Computed values

| Compound | Case | Functional | Remark | Net Mo growth per cycle (100 °C) [atoms/nm²] |
|---|---|---|---|---|
| thermal ALD of Mo on Mo(110) from MoF5, then CH3OH | doses: 10 Pa for 2 s then 100 Pa for 10 s, with 5 s purges | a mean-field microkinetic model on rev-vdW-DF2 (worse than guessing on published processes) | this model missed its lab check; saturation is unsure, as dense layers rebuild the surface; no growth of Mo; that may be false, as this functional puts deposition too far uphill; not yet steady; the outcome rests on a by-product's vapour pressure, which is very unsure | 0.00 |